Computed values

With DFT-PBE, we obtain for CuIn (No. 164) (at the lattice parameters of AuIn) (remark: doubtful) an average electron speed at the Fermi level of 8.479 10⁵ m/s.
With hybrid DFT (HSE06), we obtain for Tl2PdCl4 (P4/mmm) a calculated E_gap of 2.26 eV.